First-principles data

Compound	Space group	System	Theory	Remark	Distance from the Rh atom to its nearest neighbour, Si (charge 0) [Å]	Displacement of the Rh atom from the lattice site (charge 0) [Å]	Distance from the Rh atom to its nearest neighbour, Si (charge -1) [Å]	Displacement of the Rh atom from the lattice site (charge -1) [Å]
4H-SiC	P63mc	Rh on C's site, on the 2a site with 4 Si neighbours at a mean 1.89 Å	DFT-r2SCAN	this charge state isn't settled	2.21	0.47	2.21	0.54
ordered Ge<sub>0.25</sub>Si<sub>0.75</sub>	#115	Rh<sub>Ge</sub> center, chemically ordered alloy	DFT-HSE06	-	2.30	0.07	2.29	0.09